Simulation summary

r2SCAN+rVV10 run on CsRb2TlAt4 (01-18) (R-3m) finished: surface formation energy = 0.14 J/m^2
r2SCAN+rVV10 run on La3AlO (100) (Pm-3m) finished: surface formation energy = 1.05 J/m^2